Computed values

According to PET-OMAD-S (machine-learned potential), Cu2ZrN2 (P-3m1) has a C$_{44}$ of 85.92 GPa, a Hill-averaged Poisson ratio of 0.315, a polycrystalline longitudinal sound velocity of 6.051 km s⁻¹, a transverse sound velocity v$_t$ of the polycrystalline aggregate of 3.147 km s⁻¹ and a Debye temperature Θ$_D$ from the average sound velocity of 474.9 K.
At the DFT-PBEsol level, rock-salt PbTe (Fm-3m) (at 3 GPa) shows a theoretical energy gap of 0.51 eV. As measured, PbTe (Fm-3m) at ambient pressure has a band gap of 0.31 eV (direct).
According to DFT-PBEsol, Al4SbAs3 (P-43m) has an average volume per atom of 24.4 Å³/atom.
According to PET-OMat-S (machine-learned potential), tetragonal GeSn$_2$N$_4$ (I$\bar{4}$2d) has a lowest zone-center optical phonon frequency (negative if imaginary) of 88.67 cm^-1.
At the DFT-PBEsol level, cubic BST 50/50 (Fm$\bar{3}$m) (under biaxial strain of -3% in the (111) plane) shows an average volume per atom of 11.8 Å³/atom.
According to GFN1-xTB (tight binding), rhombohedral SnGe$_2$Si$_2$ (R3m) has a C$_{44}$ of 23.96 GPa, a Hill-averaged Poisson ratio of 0.325, a Vickers hardness predicted by an empirical model of 4.085 GPa, a polycrystalline longitudinal sound velocity of 4.941 km s⁻¹, a transverse sound velocity v$_t$ of the polycrystalline aggregate of 2.518 km s⁻¹ and a Debye temperature Θ$_D$ from the average sound velocity of 287.6 K.
At the DFT-PBE level, monoclinic Cs$_4$TlF$_5$ (C2/m) shows a mass per unit volume of 5.029 g/cm3, an avg. NN distance r$_{NN}$ of 2.953 Å, a lattice parameter a of 14.14 Å, a b of 4.262 Å, a c of 10.46 Å and a lattice parameter β (conventional cell) of 119.5 degrees.
At the AM05 level, rhombohedral K$_2$ClBr (R$\bar{3}$m) (under biaxial strain of -0.5% in the (0001) plane) shows a direction-averaged hole mass m$_h$ (harmonic mean) of 1.786 m0, an energy relative to the unstrained structure of 0.123 meV/atom and a mean biaxial stress (tension positive) of -0.119 GPa.
At the DFT-PBE level, tetragonal Pb$_2$SSe (P4/mmm) (remark: doubtful: it includes the strain energy of another functional's geometry) shows a total energy with respect to the Amm2 structure of -53.24 meV/atom.
At the DFT (r2SCAN) level, rhombohedral Mg$_5$S$_3$Se$_2$ (R3m) shows a direction-averaged hole mass m$_h$ (harmonic mean) of 0.795 m0.
At the DFT-PBEsol level, Mn2AuPd (Pmmm) shows a N(E) within ~0.4 eV of E$_F$ of 0.448 states/eV per atom and a largest atomic spin magnetic moment of 4.104 Bohr magnetons.
At the DFT-PBEsol level, Hf3ZrCN3 (Pm) (+2.4% uniaxial strain along [100]) shows a N(E) within ~0.2 eV of E$_F$ of 0.268 states/eV per atom, an energy relative to the unstrained structure of 10.51 meV/atom and an axial stress under uniaxial loading (tensile positive) of 12.27 GPa.